First-principles data

Formula & Symmetry & Method & Density of states within about 0.2 eV of the Fermi level [states/eV per atom] \\
\hline
In2Ga2AsBi3 & Pmm2 & r²SCAN & 0.065 \\